DFT results

At the SOGGA level, NbPt2Cu (P4/mmm) shows a density of states within about 0.2 eV of the Fermi energy of 1.182 states/eV per atom and a mean magnitude of the group velocity on the Fermi surface of 2.808 10⁵ m/s.

According to PBEsol, orthorhombic intermetallic ScRuNiZn (Pmmm, orthorhombic) has a density of states within about 0.2 eV of the Fermi energy of 0.500 states/eV per atom, a mean magnitude of the group velocity on the Fermi surface of 4.110 10⁵ m/s, a G_Hill of 69.17 GPa, a Young's modulus (Voigt–Reuss–Hill average) of 181.4 GPa, a Drude ħω_p (rms average over x, y and z) of 4.440 eV and a ρ_0λ averaged over transport directions of 12.31 10⁻¹⁶ Ω m².

At the r2SCAN level, Mg3Y (Pm-3m) shows a density of states within about 0.2 eV of the Fermi energy of 0.807 states/eV per atom, a mean magnitude of the group velocity on the Fermi surface of 4.983 10⁵ m/s, a Drude ħω_p (rms average over x, y and z) of 5.013 eV and a ρ_0λ averaged over transport directions of 11.51 10⁻¹⁶ Ω m².

At the HSE06 level, tetragonal intermetallic Ni2CuIn (I4/mmm, tetragonal) shows a density of states within about 0.2 eV of the Fermi energy of 0.237 states/eV per atom and a mean magnitude of the group velocity on the Fermi surface of 10.01 10⁵ m/s.

According to LAK, tetragonal intermetallic ZrAgZn2 (P4/mmm, tetragonal) has a density of states within about 0.2 eV of the Fermi energy of 0.564 states/eV per atom.

At the HSE06 level, LaAlSn (P-6m2) shows a density of states within about 0.2 eV of the Fermi energy of 0.141 states/eV per atom.

At the HSE06 level, cubic Y2Ni6B (yttrium nickel boride) (Fm-3m, cubic) shows a density of states within about 0.2 eV of the Fermi energy of 0.669 states/eV per atom.

At the HSE06 level, tetragonal PtPdNi2Si2 (platinum palladium nickel silicide) (P4mm, tetragonal) shows a density of states within about 0.2 eV of the Fermi energy of 0.101 states/eV per atom, a G_Hill of 82.30 GPa, a Young's modulus (Voigt–Reuss–Hill average) of 219.5 GPa, a second-order elastic constant C11 of 276.2 GPa, a second-order elastic constant C12 of 197.8 GPa and a second-order elastic constant C13 of 162.0 GPa.